r²SCAN+D3(BJ) gives a neutral Se vacancy (next to 1 Ga and 3 Li) in LiGaSe2 [R3m] (28-atom cell, from the pure elements) (remark: doubtful: it includes the strain energy of another functional's geometry) a formation enthalpy of 1.52 eV.